Simulation summary

Calculations on tetragonal TiSr2GeO6 in P4/mmm, #123 with HSE06 yield a calculated smallest direct gap of 3.84 eV and a bandgap calculated with spin–orbit coupling (SOC) of 3.32 eV. Calculations on V10Re3Fe3Sb2 in I4/mmm with r²SCAN yield a magnetic moment of 0.00 μ_B/atom. With r²SCAN, we obtain for hexagonal Ti10Li5B24 in P6/mmm, #191 a shear modulus of 68 GPa and a Young's modulus of 161 GPa. With r2SCAN+rVV10, we obtain for CsLa8Au2Ge2As5Te2 in R3m a magnetic moment of 0.00 μ_B/atom.